{"formula": "beta-Ga2O3", "sg": "C2/m, no. 12", "case": "Au substitutional on Ga (AuGa), gallium site having 6 oxygen neighbours, mean distance 2.00 Å, excess of spin-up over spin-down worth 1 μB at charge +1 and 0 μB at charge 0", "xc": "HISS", "remark": "the host also self-traps holes; such values missed their lab check", "emission width at 0 K (hole capture at charge 0) [eV]": 0.52}
{"formula": "bixbyite In2O3", "sg": "Ia-3, no. 206", "case": "Os substitutional on In (OsIn), indium site having 6 oxygen neighbours, mean distance 2.18 Å, excess of spin-up over spin-down worth 3 μB at charge +2 and 2 μB at charge +1", "xc": "HISS", "remark": "the host also self-traps holes; such values missed their lab check", "emission width at 0 K (hole capture at charge +1) [eV]": 0.50}
{"formula": "monoclinic ZrO2", "case": "C substitutional on O (CO), oxygen site having 4 zirconium neighbours, mean distance 2.21 Å, excess of spin-up over spin-down worth 1 μB at charge -1 and 0 μB at charge -2", "xc": "DFT-r2SCAN", "remark": "one charge is never the lowest (negative U); the host also self-traps holes; such values missed their lab check", "emission width at 0 K (hole capture at charge -2) [eV]": 0.50}
{"formula": "rutile TiO2", "sg": "P4_2/mnm, no. 136", "case": "Ir substitutional on Ti (IrTi), μ_tot(q = +2) = 3 μB, μ_tot(q = +1) = 2 μB", "xc": "DD-r2SCAN", "remark": "depends on the cell's size; such values missed their lab check", "emission width at 0 K (electron capture at charge +2) [eV]": 0.53}
{"formula": "monoclinic HfO2", "sg": "P2_1/c, no. 14", "case": "W interstitial (W_i), μ_tot(q = -3) = 1 μB, μ_tot(q = -4) = 0 μB", "xc": "HISS", "remark": "one charge is never the lowest (negative U); the host also self-traps holes; such values missed their lab check", "emission width at 0 K (hole capture at charge -4) [eV]": 0.38}
{"formula": "beta-Si3N4", "case": "C–Ti defect pair (CSi–TiSi), total magnetization (μB): 0 for q = 0, 1 for q = -1, metastable minimum for q = 0", "xc": "HISS", "remark": "such values missed their lab check", "emission width at 0 K (electron capture at charge 0) [eV]": 0.62, "emission width at 0 K (hole capture at charge -1) [eV]": 0.60}
{"formula": "zinc-blende CdTe", "sg": "F-43m", "case": "Os on Cd's site, net spin 0 μB at charge +2 and 1 μB at charge +1", "xc": "HISS", "remark": "such values missed their lab check", "emission width at 0 K (electron capture at charge +2) [eV]": 0.12}
{"formula": "bixbyite Y2O3", "case": "Al substitutional on Y (AlY), yttrium site having 6 oxygen neighbours, mean distance 2.28 Å, excess of spin-up over spin-down worth 2 μB at charge +2 and 1 μB at charge +1", "xc": "DD-r2SCAN", "remark": "such values missed their lab check", "emission width at 0 K (electron capture at charge +2) [eV]": 0.57}
{"formula": "wurtzite ZnO", "sg": "P63mc", "case": "Os on Zn's site, net spin 1 μB at charge +3 and 0 μB at charge +2", "xc": "DD-r2SCAN", "remark": "such values missed their lab check", "emission width at 0 K (electron capture at charge +3) [eV]": 0.46}
{"formula": "hexagonal GaN", "case": "Mn–H defect pair (Mn_Ga–H_i), μ_tot(q = +1) = 4 μB, μ_tot(q = 0) = 5 μB", "xc": "DD-r2SCAN", "remark": "such values missed their lab check", "emission width at 0 K (electron capture at charge +1) [eV]": 0.47, "emission width at 0 K (hole capture at charge 0) [eV]": 0.40}
{"formula": "diamond-cubic Ge", "sg": "Fd-3m", "case": "In on Ge's site next to a vacancy of Ge, net spin 0 μB at charge -1 and 1 μB at charge -2", "xc": "DFT-HSE06", "remark": "it has rearranged away from the named sites; the spin is unsure; depends on the cell's size; such values missed their lab check", "emission width at 0 K (electron capture at charge -1) [eV]": 0.04, "emission width at 0 K (hole capture at charge -2) [eV]": 0.04}
{"formula": "c-BN", "case": "Cu at the B position, total spin moment of 1 μB in the -1 charge state and 0 μB in the -2 charge state", "xc": "DFT-HSE06", "remark": "such values missed their lab check", "emission width at 0 K (electron capture at charge -1) [eV]": 0.55, "emission width at 0 K (hole capture at charge -2) [eV]": 0.55}